Simulation summary

According to r²SCAN, a (11-20) slab of LaScSe2 (R-3m, No. 166) (7.9 Å film) has a surface formation energy of 0.91 J m⁻².
According to r2SCAN+D3(BJ), a two-dimensional crystal of Hf2TiSe4Te2 (Cm, No. 8) (2 layers) has an energy of cleavage of 0.37 J m⁻².
At the HSEsol level, a (11-20) slab of CdIn4Sb4S (R3m, No. 160) (9.1 Å film) shows a theoretical band gap E_g of 1.43 eV.
According to r²SCAN, the neutral Mo(Ru) defect in Mo3Ru (Pm-3n, No. 223) (32-atom cell) has an electronic density of states near the Fermi level (within about 0.4 eV) of 0.974 states/eV per atom.